DFT results

1. LaYLuAlO$_6$ (R3): HSE12s (remark: doubtful: it includes the strain energy of another functional's geometry) energy of mixing from Y2LuAlO6 and La2LuAlO6 in the R-3 structure 4.935 meV/atom